MgVN2(11-20) in R-3m, film thickness 8.7 Å | DFT-PBEsol | net spin moment: 0.0 μB/atom
Ni2V2O7 in C2/c | DFT-HSE06 (remark: not the ground state) | net spin moment: 0.4 μB/atom
CrNi5(10-10) in P-62m, film thickness 3.7 Å | DFT-HSE06 | net spin moment: 1.3 μB/atom
CaCo4In6 in I-42m, (001) surface, 9.5 Å film | DFT-HSE06 | net spin moment: 0.6 μB/atom
CsTiSe2 in C2/c | DFT-r2SCAN | net spin moment: 0.2 μB/atom
MgFeIr2 in Fm-3m | DFT-HSE06 | net spin moment: 1.1 μB/atom
V3CrAl2C2(11-20) in P3m1, film thickness 5.7 Å | DFT-PBEsol | net spin moment: 0.1 μB/atom
HfCoNiGa in F-43m | DFT-PBEsol | net spin moment: 0.0 μB/atom
Re4FeSi3 in I4/mcm | DFT-PBEsol | net spin moment: 0.1 μB/atom
Mn2Fe5Co in I4mm, (100) surface, 7.9 Å film | DFT-r2SCAN | net spin moment: 2.9 μB/atom
Cs2UI6 in P-3m1 | DFT-HSE06 | net spin moment: 0.2 μB/atom
BaYb2NiO5(100) in Immm, film thickness 3.7 Å | DFT-r2SCAN (remark: doubtful: the cell isn't fully relaxed) | net spin moment: 0.4 μB/atom
Mn2CoO6 in P-31m, freestanding sheet, 1 ML | HSE03 | net spin moment: 0.8 μB/atom
BaReF6 in R-3m, (11-20) surface, 3.7 Å film | DFT-HSE06 | net spin moment: 0.4 μB/atom
PdCo2NiGe2 in P3m1, (11-20) surface, 4.0 Å film | DFT-r2SCAN | net spin moment: 0.6 μB/atom
GdAu2In(110) in Fm-3m, film thickness 4.9 Å | DFT-r2SCAN | net spin moment: 1.8 μB/atom
Ru4Ir4Co, (100)-oriented film, ~8 Å thick, indexed on the ordered crystal's axes | DFT (LDA) | net spin moment: 0.0 μB/atom
Ba2NiF6 in P-3m1 | DFT-PBEsol | net spin moment: 0.2 μB/atom
rhombohedral NdOF(0001) in R-3m, film thickness 6.5 Å | DFT-PBEsol | net spin moment: 1.0 μB/atom
Mg3NiO4 in Cmmm | OFR2 | net spin moment: 0.2 μB/atom
FeCo4Al5(110) in P4/mmm, film thickness 6.0 Å | DFT-PBEsol | net spin moment: 0.2 μB/atom
TiVO4(110) in C222_1, film thickness 4.6 Å | HSEsol | net spin moment: 0.2 μB/atom
Fe2PtPdNi2(110) in P4/mmm, film thickness 7.4 Å | DFT-r2SCAN | net spin moment: 1.4 μB/atom
Zr2FeIn, (110)-oriented film, ~9 Å thick, indexed on the ordered crystal's axes | BEEF-vdW | net spin moment: 0.1 μB/atom
ZrRuFeSn in F-43m, (110) surface, 8.9 Å film | r²SCAN+rVV10 | net spin moment: 0.6 μB/atom
Fe10CoNi in P-1 | HISS | net spin moment: 2.6 μB/atom
ZrTi2Fe3 in P4/mmm, (110) surface, 4.2 Å film | BEEF-vdW (remark: doubtful) | net spin moment: 0.3 μB/atom
V2Fe3NiZn6 in I4mm | DFT-r2SCAN (remark: doubtful) | net spin moment: 0.7 μB/atom
CaCoF4(101) in I4_1/a, film thickness 9.4 Å | DFT-HSE06 | net spin moment: 0.5 μB/atom
KCrSeTe in R3m, (11-20) surface, 7.9 Å film | DFT (LDA) | net spin moment: 0.8 μB/atom
Fe4IrAl5 in P4/mmm, (110) surface, 6.1 Å film | DFT-r2SCAN | net spin moment: 1.0 μB/atom
InMnF3 in Ama2, (100) surface, 8.1 Å film | DFT-r2SCAN (remark: not the ground state) | net spin moment: 1.0 μB/atom